crystal  symmetry  case  theory  result
CdGaSbSe  No. 160  on the lattice of CdGaAsSe  r²SCAN  ⟨d_NN⟩ 2.471 Å; mean Sb-site bond distance (CN = 4) 2.569 Å
Co8Al3C  No. 89  on the lattice of W8Al3C  r²SCAN  ⟨d_NN⟩ 2.354 Å; mean Co-site bond distance (CN = 12) 2.790 Å
ordered Mg0.25Cd0.75S  No. 215  -2.4% biaxial strain in the (001) plane, other dimensions held  HSE  ⟨d_NN⟩ 2.450 Å; distance from magnesium to the closest atom in its first coordination shell 2.416 Å; maximum first-shell bond length around magnesium 2.416 Å
VTe2 (vanadium(IV) telluride)  No. 164  on the lattice of SnTe2  rVV10  ⟨d_NN⟩ 2.879 Å; mean V-site bond distance (CN = 6) 2.879 Å
CeAg2Cd  No. 225  on the lattice of CeAg2In  GGA-PBEsol  ⟨d_NN⟩ 3.030 Å; mean Cd-site bond distance (CN = 8) 3.030 Å
rutile germanium oxide  -  +6.75% shear strain between [001] and [110]  HSE  ⟨d_NN⟩ 1.850 Å; distance from oxygen to the closest atom in its first coordination shell 1.826 Å; maximum first-shell bond length around oxygen 1.922 Å
ScZrRhCu  No. 216  +2.25% biaxial strain in the (001) plane, other dimensions held  r²SCAN  ⟨d_NN⟩ 2.858 Å; distance from copper to the closest atom in its first coordination shell 2.858 Å; maximum first-shell bond length around copper 2.858 Å
Ti4Cr  I4/m  +3% biaxial strain in the (001) plane, other dimensions held  GGA-PBEsol  ⟨d_NN⟩ 2.575 Å; distance from chromium to the closest atom in its first coordination shell 2.575 Å; maximum first-shell bond length around chromium 2.575 Å